DFT results

With r2SCAN molecular dynamics, we obtain for the recoil ejection of HfF5 from the surface of initially bare amorphous HfO2, with O replaced by 2 F at 7.5 per nm² (outward-normal kick to the whole HfF5 group incl. shared ligands, 2 Hf-F and 4 F-Hf bonds to the surface, Hf 1.82 Å below the highest atom, 1.19 nm² cell, 0 K, single trajectory at 16.5 eV recoil) (remark: may be off, as the trajectory didn't conserve energy well; a learned potential made the glass) a kinetic energy of HfF5 along the surface normal at t = 144.4 fs of 5.30 eV, a kinetic energy of HfF5 along the surface normal at t = 170.65 fs of 4.98 eV, a kinetic energy of HfF5 along the surface normal at t = 196.11 fs of 4.78 eV and a kinetic energy of HfF5 along the surface normal at t = 224.36 fs of 4.53 eV.